[DFT (r2SCAN)] hexagonal SiC (P6_3mc, no. 186), N_i at the Si core of the vacancy-type Frank partial, 4H polytype, b = 1/4[0001], ξ along ⟨11-20⟩, faulted (0001) plane, lowest-energy core among those searched, 12.3 Å line length per defect (remark: this method missed its lab check in Si; the clean core has a lower form, which was corrected for): defect–dislocation interaction energy at defect charge q = 0, with attraction counted as positive = 5.22 eV, defect–dislocation interaction energy at defect charge q = +1, with attraction counted as positive = 5.64 eV, defect–dislocation interaction energy at defect charge q = -1, with attraction counted as positive = 5.31 eV
[dielectric-dependent r2SCAN hybrid on r2SCAN geometries] cubic gallium antimonide (GaSb) (F-43m, no. 216), interstitial hydrogen at the 90° Shockley partial with an antimony core, Burgers vector 1/6⟨112⟩, line along ⟨110⟩, glide plane (111), core structure: glide set, with the double-period reconstruction, one defect per 17.3 Å of line (remark: the same calculation in r2SCAN missed its lab check in Si; includes the potential of a charged line, which depends on the cell; an electronic state is unsure): defect–dislocation binding energy at midgap EF, q = -1 at the core and q = +1 in the bulk, positive for attraction = 1.03 eV